Relaxed structures from a DFT study of interstitial H at the perfect screw dislocation in InP (F-43m)

They can include metastable forms and reference structures, such as a clean host or a free molecule. Learned potentials proposed many of the starting structures, and made any amorphous part.

The defect in the dipole's cell (HIn288P288, net moment 1 μB), relaxed in r2SCAN:
577
Lattice="22.1075 -20.4519 2.0873 21.4886 20.4519 -2.0897 0 0 16.707" pbc="T T T"
In 31.323 10.645 -1.03
P 14.4 9.721 -0.798
P 28.898 9.848 -0.8
In 14.393 7.166 -0.705
P 26.49 6.432 -0.613
P 21.65 9.806 -0.572
In 16.806 10.591 -0.636
In 24.058 10.679 -0.618
P 16.806 13.147 -0.602
In 26.461 14.113 -0.644
P 19.252 6.375 -0.544
In 21.657 7.25 -0.527
P 24.052 13.237 -0.543
In 19.208 14.024 -0.51
In 19.28 3.823 -0.384
P 19.188 16.578 -0.346
In 21.585 17.464 -0.326
In 42.368 0.418 0.024
P 21.496 20.01 -0.026
In 6.023 0.5 0.105
P 26.732 -3.811 0.414
In 14.698 -3.075 0.41
P 5.918 3.038 0.414
In 29.135 -2.946 0.501
In 37.421 3.753 0.451
P 35.02 2.836 0.632
P 12.347 -4.046 0.736
In 8.327 3.85 0.677
In 12.286 -6.564 0.815
In 31.396 -0.058 0.775
P 8.33 6.416 0.782
P 31.634 -7.208 0.859
In 32.557 7.211 0.907
P 10.751 9.777 1.017
P 32.547 9.776 1.019
In 10.748 7.212 1.131
P 9.838 -7.249 1.18
In 34.035 -6.367 1.24
P 30.122 6.429 1.22
P 33.996 -3.78 1.334
In 30.064 3.882 1.345
In 13.176 10.582 1.251
In 27.689 10.707 1.314
P 13.231 2.888 1.378
P 15.618 6.333 1.418
P 27.695 13.268 1.408
P 11.15 -0.614 1.519
In 18.026 7.201 1.528
In 25.276 7.282 1.482
P 18.021 9.758 1.466
P 25.279 9.84 1.458
In 20.428 10.632 1.518
In 15.586 13.994 1.475
P 4.945 -3.781 1.64
In 7.342 -2.875 1.561
P 27.692 2.984 1.623
In 15.628 3.776 1.581
P 22.872 6.406 1.568
P 20.42 13.188 1.575
In 22.824 14.065 1.565
In 36.432 -3.041 1.654
P 20.493 2.964 1.734
In 22.891 3.85 1.722
P 22.794 16.617 1.743
P 36.293 -0.495 2.048
In 13.459 0.381 2.002
In 27.688 0.423 2.001
P 18.198 -0.469 2.109
P 25.316 -0.43 2.078
In 20.589 0.42 2.056
In 38.715 0.385 2.109
In 2.384 0.458 2.08
P 7.239 -0.354 2.17
P 20.808 -17.485 2.402
In 23.208 -16.598 2.41
P 23.093 -3.843 2.394
In 18.28 -3.018 2.383
P 15.882 -3.897 2.524
In 25.493 -2.964 2.457
P 38.658 2.926 2.504
In 4.719 3.878 2.52
P 23.183 -14.043 2.562
In 18.333 -13.259 2.603
In 25.591 -13.174 2.643
In 20.736 -9.826 2.612
P 20.725 -7.268 2.558
In 23.132 -6.396 2.568
P 15.922 -14.133 2.706
P 18.328 -10.699 2.665
P 25.591 -10.614 2.671
P 28.006 -7.177 2.726
In 15.891 -6.452 2.663
P 30.455 -3.745 2.716
In 11.037 -3.019 2.695
In 28 -9.738 2.815
P 9.554 3.124 2.837
In 33.812 3.775 2.812
In 13.483 -9.864 2.88
P 13.486 -7.308 2.918
In 30.43 -6.326 2.908
P 33.781 6.34 2.949
In 9.486 0.589 3.088
In 31.33 10.664 3.145
P 35.29 -7.316 3.302
In 8.627 -6.33 3.312
P 11.985 6.343 3.27
In 28.906 7.282 3.345
P 31.36 3.129 3.39
In 11.989 3.773 3.391
P 14.388 9.75 3.382
P 28.908 9.841 3.37
P 8.663 -3.757 3.513
In 32.842 -3.03 3.526
In 31.188 0.609 3.528
In 14.397 7.189 3.475
In 16.801 10.599 3.541
In 26.457 14.102 3.527
P 19.242 6.355 3.634
P 26.495 6.434 3.561
P 21.645 9.794 3.605
In 24.053 10.67 3.559
P 16.797 13.157 3.575
P 24.05 13.226 3.631
P 37.689 -3.904 3.709
P 16.852 2.917 3.719
In 26.496 3.88 3.706
In 21.647 7.237 3.651
In 19.202 14.03 3.67
In 40.085 -3.02 3.842
In 3.704 -2.947 3.775
P 24.101 3.001 3.828
In 19.26 3.798 3.797
P 19.176 16.585 3.837
In 21.574 17.472 3.858
P 40.014 -0.472 4.129
P 28.931 -0.386 4.138
In 16.893 0.38 4.135
In 24.158 0.456 4.146
P 14.455 -0.49 4.248
P 3.537 -0.414 4.159
P 21.788 -0.448 4.161
In 42.401 0.419 4.169
In 5.908 0.457 4.245
P 21.473 20.017 4.167
In 35.269 0.385 4.264
P 24.426 -17.449 4.479
In 19.577 -16.648 4.514
P 19.49 -3.878 4.482
In 21.886 -2.994 4.462
In 19.516 -6.431 4.643
P 26.731 -3.795 4.593
In 14.633 -3.035 4.586
P 5.944 3.019 4.593
In 37.436 3.778 4.644
P 19.554 -14.09 4.676
P 26.803 -14.02 4.737
In 21.962 -13.212 4.657
P 21.955 -10.654 4.703
In 24.365 -9.783 4.746
P 17.112 -7.305 4.736
P 24.355 -7.225 4.677
In 29.137 -2.915 4.694
In 14.714 -13.284 4.83
In 17.118 -9.86 4.767
In 26.765 -6.353 4.781
P 32.976 -0.644 4.802
P 35.032 2.897 4.84
In 29.211 -13.17 4.924
P 14.712 -10.73 4.924
P 29.21 -10.615 4.919
P 12.192 -3.78 4.885
In 8.327 3.963 4.899
P 31.639 -7.252 5.039
In 12.229 -6.373 4.984
P 8.316 6.495 4.973
In 32.547 7.216 5.084
In 31.632 -9.811 5.153
P 10.754 9.784 5.198
P 32.546 9.781 5.192
In 10.755 7.224 5.306
P 9.832 -7.22 5.359
In 34.089 -6.574 5.403
P 30.118 6.444 5.417
P 34.152 -4.054 5.482
In 30.094 3.891 5.533
In 13.178 10.579 5.464
In 27.681 10.699 5.48
P 13.214 2.826 5.59
P 15.609 6.312 5.593
P 18.019 9.752 5.639
P 25.273 9.832 5.633
P 27.678 13.254 5.585
In 7.365 -2.921 5.712
P 22.869 6.405 5.745
In 18.018 7.191 5.705
In 25.275 7.275 5.658
In 20.426 10.63 5.693
P 20.424 13.189 5.748
In 15.587 13.984 5.667
In 22.83 14.069 5.738
P 4.952 -3.797 5.81
In 36.504 -3.08 5.82
P 27.698 3.038 5.807
In 15.615 3.747 5.771
P 20.491 2.963 5.911
In 22.889 3.852 5.902
P 22.808 16.625 5.912
In 9.462 0.552 6.039
P 18.187 -0.482 6.209
P 36.569 -0.541 6.214
In 20.567 0.416 6.202
In 27.732 0.5 6.178
P 7.122 -0.415 6.298
P 25.355 -0.406 6.258
In 38.902 0.396 6.28
In 2.376 0.457 6.295
In 13.357 0.344 6.436
In 18.264 -3.026 6.544
P 20.808 -17.488 6.574
In 23.207 -16.605 6.581
P 23.102 -3.834 6.58
In 25.502 -2.945 6.64
P 23.184 -14.05 6.736
P 20.728 -7.263 6.742
In 23.135 -6.389 6.75
P 15.868 -3.911 6.657
P 38.688 2.925 6.676
In 4.716 3.876 6.671
In 18.337 -13.249 6.783
In 25.591 -13.178 6.821
P 18.329 -10.691 6.85
P 25.582 -10.622 6.846
In 20.738 -9.82 6.793
In 15.888 -6.464 6.822
P 15.928 -14.115 6.899
P 27.987 -7.212 6.895
P 30.411 -3.815 6.863
In 13.48 -9.864 7.017
In 27.996 -9.769 6.987
P 13.475 -7.307 7.014
P 32.967 -0.645 7.044
P 9.543 2.986 6.968
In 33.741 3.776 7.021
In 30.405 -6.374 7.075
In 11.043 -3.128 7.127
P 33.767 6.345 7.127
In 31.321 10.649 7.323
P 11.97 6.338 7.444
In 8.606 -6.352 7.502
In 32.847 -3.17 7.458
In 11.941 3.773 7.544
In 28.885 7.312 7.514
P 28.894 9.86 7.546
P 35.287 -7.322 7.551
P 11.152 -0.613 7.61
P 31.332 2.998 7.556
P 14.4 9.718 7.564
P 8.614 -3.794 7.726
P 26.487 6.437 7.743
In 14.393 7.163 7.652
In 16.806 10.588 7.72
In 24.058 10.679 7.735
In 26.46 14.114 7.704
P 19.253 6.374 7.812
In 21.658 7.248 7.83
P 21.65 9.805 7.783
P 16.806 13.144 7.757
P 24.052 13.237 7.81
In 19.208 14.023 7.846
P 37.684 -3.916 7.922
In 3.719 -2.932 7.943
P 16.887 2.932 7.903
In 26.498 3.882 7.906
In 40.076 -3.026 8.035
P 24.099 3.003 8.009
In 19.282 3.822 7.976
P 19.189 16.575 8.013
In 21.585 17.463 8.03
In 35.165 0.325 8.194
P 3.623 -0.395 8.339
P 21.75 -0.439 8.336
P 28.887 -0.432 8.278
In 17.103 0.405 8.314
In 24.135 0.455 8.309
P 21.497 20.008 8.335
P 14.771 -0.533 8.402
P 40.005 -0.483 8.376
In 42.383 0.417 8.38
In 6.024 0.5 8.46
In 31.217 0.57 8.483
In 21.872 -2.985 8.636
P 24.421 -17.446 8.657
In 19.594 -16.634 8.693
P 19.471 -3.868 8.656
In 21.969 -13.21 8.831
In 19.505 -6.423 8.82
P 26.737 -3.808 8.763
In 14.699 -3.074 8.766
P 5.919 3.038 8.769
In 37.411 3.747 8.8
P 19.563 -14.082 8.851
P 26.806 -14.019 8.915
P 21.958 -10.654 8.879
In 17.105 -9.852 8.947
In 24.367 -9.785 8.924
P 17.096 -7.292 8.916
P 24.356 -7.229 8.854
In 29.149 -2.94 8.869
In 14.696 -13.261 9.012
In 26.766 -6.362 8.955
P 35.009 2.827 8.978
In 8.328 3.85 9.032
In 29.208 -13.15 9.135
P 14.688 -10.696 9.101
P 29.213 -10.597 9.109
P 12.348 -4.045 9.09
P 8.331 6.416 9.137
P 31.634 -7.234 9.215
In 12.286 -6.563 9.169
In 31.641 -9.797 9.336
In 32.553 7.236 9.262
P 10.752 9.776 9.376
P 32.552 9.797 9.375
P 9.838 -7.245 9.532
In 10.748 7.212 9.487
In 34.041 -6.414 9.585
In 30.122 3.969 9.635
P 30.113 6.504 9.577
In 13.174 10.588 9.612
P 34.026 -3.839 9.655
P 13.231 2.89 9.733
In 27.685 10.723 9.66
P 15.618 6.336 9.776
In 25.277 7.287 9.837
P 18.021 9.76 9.823
P 25.279 9.845 9.812
P 27.695 13.28 9.758
In 15.581 14.001 9.829
In 7.343 -2.874 9.914
P 11.151 -0.612 9.872
In 15.628 3.778 9.938
P 22.874 6.408 9.925
In 18.026 7.203 9.884
In 20.428 10.634 9.874
P 20.419 13.189 9.932
In 22.824 14.065 9.919
P 4.944 -3.78 9.992
In 36.446 -3.042 9.991
P 27.743 3.017 9.97
P 20.497 2.966 10.095
In 22.896 3.852 10.087
P 22.792 16.617 10.1
In 27.701 0.452 10.341
P 36.281 -0.502 10.356
P 25.328 -0.418 10.425
In 13.46 0.383 10.357
In 20.595 0.422 10.432
In 38.704 0.377 10.448
In 2.384 0.458 10.438
P 18.203 -0.466 10.473
P 7.239 -0.354 10.525
P 23.1 -3.837 10.746
In 18.283 -3.016 10.741
P 20.813 -17.486 10.755
In 23.212 -16.598 10.764
In 25.503 -2.954 10.806
P 38.659 2.92 10.847
P 23.183 -14.044 10.916
P 20.726 -7.267 10.911
In 23.133 -6.391 10.922
P 15.884 -3.893 10.88
In 4.72 3.88 10.874
In 18.331 -13.261 10.956
In 25.59 -13.176 10.997
P 18.327 -10.701 11.018
P 25.588 -10.616 11.024
In 20.736 -9.825 10.966
In 15.895 -6.447 11.018
P 30.455 -3.774 11.039
In 11.039 -3.016 11.049
P 15.92 -14.138 11.059
P 28 -7.185 11.076
In 13.489 -9.855 11.235
In 27.996 -9.742 11.168
P 9.554 3.125 11.192
In 33.786 3.781 11.164
P 13.49 -7.3 11.273
In 30.422 -6.337 11.256
P 33.789 6.35 11.291
In 9.486 0.59 11.441
In 31.304 0.581 11.37
In 31.334 10.68 11.499
P 11.985 6.347 11.626
P 35.284 -7.309 11.672
In 8.629 -6.325 11.665
P 31.351 3.122 11.683
In 11.989 3.776 11.746
In 28.89 7.336 11.689
P 14.385 9.759 11.743
P 28.904 9.885 11.724
In 32.845 -2.987 11.769
In 14.395 7.197 11.831
P 8.665 -3.752 11.866
P 26.5 6.441 11.915
In 16.799 10.607 11.896
In 24.055 10.672 11.913
P 16.791 13.165 11.931
In 26.459 14.102 11.882
In 26.524 3.881 12.045
P 19.244 6.358 11.989
In 21.649 7.24 12.005
P 21.648 9.797 11.959
P 24.052 13.228 11.986
In 19.197 14.035 12.024
P 37.677 -3.897 12.066
In 3.704 -2.948 12.129
P 16.854 2.919 12.074
In 40.074 -3.019 12.196
P 24.126 3.005 12.186
In 19.261 3.802 12.153
P 19.166 16.59 12.193
In 21.567 17.473 12.212
P 29.066 -0.349 12.388
P 39.992 -0.47 12.481
P 3.536 -0.414 12.516
P 21.831 -0.437 12.527
In 16.894 0.383 12.493
In 42.383 0.419 12.523
In 24.216 0.459 12.521
P 21.463 20.019 12.52
P 14.456 -0.486 12.604
In 35.192 0.321 12.587
In 5.908 0.458 12.6
P 24.427 -17.448 12.834
P 19.502 -3.871 12.837
In 21.9 -2.985 12.817
In 19.576 -16.649 12.864
P 26.758 -3.777 12.934
In 14.635 -3.031 12.94
P 32.884 -0.665 12.863
P 5.945 3.02 12.947
P 19.555 -14.091 13.028
In 21.962 -13.21 13.01
P 24.364 -7.216 13.028
In 19.523 -6.425 12.998
In 29.168 -2.872 13.005
In 37.441 3.77 12.986
P 26.805 -14.018 13.091
P 21.958 -10.651 13.056
In 17.124 -9.855 13.121
In 24.368 -9.776 13.099
P 17.12 -7.299 13.09
In 26.774 -6.337 13.13
In 14.719 -13.278 13.183
P 12.195 -3.773 13.239
P 35.047 2.867 13.151
In 29.213 -13.165 13.278
P 14.718 -10.724 13.277
P 29.213 -10.61 13.272
In 12.233 -6.365 13.338
In 8.327 3.967 13.253
P 8.318 6.499 13.327
P 31.64 -7.239 13.391
In 32.568 7.235 13.424
In 31.633 -9.797 13.507
P 32.555 9.796 13.544
P 10.753 9.796 13.553
P 9.835 -7.207 13.714
P 30.123 6.513 13.747
In 10.756 7.234 13.66
In 34.081 -6.516 13.763
P 34.115 -3.996 13.809
In 30.1 3.981 13.759
In 13.172 10.605 13.819
In 27.681 10.704 13.846
P 13.213 2.827 13.944
P 15.61 6.313 13.945
P 27.678 13.259 13.945
In 25.277 7.277 14.009
P 18.019 9.755 13.991
P 25.274 9.834 13.989
In 20.427 10.633 14.046
In 15.579 13.999 14.023
In 7.366 -2.92 14.066
P 27.749 3.05 14.15
In 15.613 3.749 14.123
P 22.872 6.407 14.098
In 18.018 7.195 14.057
P 20.424 13.191 14.1
In 22.83 14.071 14.091
P 4.954 -3.797 14.165
In 36.474 -3.061 14.173
In 22.896 3.854 14.249
P 20.498 2.966 14.262
P 22.807 16.626 14.264
In 9.461 0.553 14.393
In 27.914 0.506 14.479
P 18.199 -0.478 14.562
P 36.511 -0.525 14.578
P 25.488 -0.376 14.619
In 20.582 0.419 14.555
In 38.854 0.386 14.63
In 2.368 0.457 14.648
P 7.122 -0.414 14.651
In 13.353 0.345 14.789
P 20.804 -17.487 14.927
In 23.204 -16.604 14.934
P 23.127 -3.818 14.931
In 18.27 -3.022 14.897
P 15.874 -3.906 15.01
In 25.532 -2.924 14.98
P 38.682 2.923 15.029
In 4.715 3.879 15.024
P 23.185 -14.048 15.089
In 18.339 -13.248 15.135
In 20.744 -9.814 15.147
P 20.739 -7.255 15.096
In 23.148 -6.377 15.101
P 15.931 -14.119 15.249
In 25.592 -13.172 15.173
P 18.335 -10.688 15.203
P 25.588 -10.615 15.199
P 27.999 -7.195 15.244
In 15.894 -6.459 15.175
P 30.429 -3.771 15.205
In 28.001 -9.755 15.337
P 9.543 2.988 15.32
In 33.862 3.789 15.317
In 13.488 -9.854 15.368
P 13.48 -7.298 15.367
In 30.415 -6.331 15.419
In 11.042 -3.127 15.481
P 32.927 -0.497 15.545
P 33.784 6.353 15.47
H 31.253 1.837 15.627
In 32.864 -3.039 15.794
P 31.367 3.235 15.844
P 11.97 6.341 15.795
P 35.274 -7.292 15.91
In 8.606 -6.35 15.858
In 11.94 3.775 15.896
In 28.89 7.297 15.878
P 11.149 -0.612 15.964
P 8.614 -3.792 16.081
In 26.506 3.877 16.233
P 37.663 -3.901 16.278
In 3.719 -2.933 16.296
P 16.886 2.931 16.252
In 40.059 -3.021 16.392
P 24.107 3.002 16.355
In 35.122 0.305 16.619
In 24.18 0.453 16.639
P 39.984 -0.476 16.727
P 3.623 -0.395 16.69
P 21.782 -0.433 16.68
P 28.985 -0.402 16.703
In 17.1 0.404 16.66
P 14.769 -0.534 16.752
P 24.419 -17.445 17.01
In 19.588 -16.637 17.046
P 19.48 -3.862 17.007
In 21.883 -2.981 16.984
P 19.563 -14.083 17.205
In 21.969 -13.21 17.184
P 21.961 -10.653 17.233
P 24.361 -7.227 17.208
In 19.511 -6.419 17.172
P 26.807 -14.015 17.268
In 17.112 -9.846 17.3
In 24.369 -9.783 17.277
P 17.102 -7.287 17.268
In 26.772 -6.366 17.306
In 14.711 -13.248 17.362
In 29.209 -13.142 17.488
P 14.694 -10.687 17.453
P 29.216 -10.587 17.461
In 31.642 -9.777 17.688
